Computed values

[SevenNet-0 (machine-learned potential)] SnO2 in Pnma, orthorhombic: lowest optical phonon at the zone centre (negative if imaginary) = 80.12 cm⁻¹